Computed values

We ran r2SCAN+rVV10 on monoclinic Tb3HfS6 (space group P2_1/m) and found that its average volume per atom is 20.4 A^3/atom.